First-principles data

Formula; Symmetry; Theory; Bulk modulus [GPa]
BaSr4InAl5; P-6m2; r²SCAN; 34
C16H12MnN8; C2/c; r2SCAN+rVV10; 13
niobium cobalt antimonide Nb₄Co₅Sb₅; I4̄; r²SCAN; 152
Pd4AuSe8; F-43m; r²SCAN; 59